Calculated properties

Q: What does PBEsol + Boltzmann transport with a constant mean free path give for orthorhombic Cu5K2Te5 (Cmcm) (r2SCAN structure, axes a < b < c) (remark: the same calculation in r2SCAN missed its lab check; without dispersion, so weakly bound layers or chains may lie too far apart; a component's sign depends on the scattering that is assumed; may not be converged; so anisotropic that a polycrystal's value can lie far from the mean; numerically unsure, as it hardly conducts in one direction)?
A: The ordinary low-field Hall coefficient R_H for B ∥ a at 295 K (negative for electrons) is -304 ×10⁻¹⁰ m³/C, the ordinary Hall coefficient R_0 at 295 K in a weak field parallel to b (negative for electron-like carriers) is 15.9 ×10⁻¹⁰ m³/C, the low-field ordinary R_H (295 K, H ∥ c) is -2.63 ×10⁻¹⁰ m³/C and the orientationally averaged weak-field ordinary Hall coefficient at 295 K is -96.9 ×10⁻¹⁰ m³/C.

Task: estimate the DD-RSH-CAM result for As on Be's site in wurtzite BeO (P63mc) (remark: the host's gap may be too wide).
Answer: charge-state transition level (−3/−1) referenced to the VBM 8.45 eV and charge-state transition level (−3/−1) under the CBM 3.22 eV

Q: What does r2SCAN+rVV10 give for one Pd atom on suspended single-layer 1H-MoTe2 containing one Mo vacancy (remark: not checked against measurements; leaving the opening costs more)?
A: The barrier to cross the sheet from its most stable binding site is 2.74 eV.

Q: What does r²SCAN give for an O atom (bonded to 2 Ga and 1 Zn at 1.80 to 1.99 Å) in amorphous InGaZnO4 cooled from the melt at 3 K/ps (defect-free, quenched sample 4) (remark: such values missed their lab check; a learned potential made the glass)?
A: The ¹⁷O C_Q is 5.19 MHz and the quadrupole asymmetry parameter η is 0.36.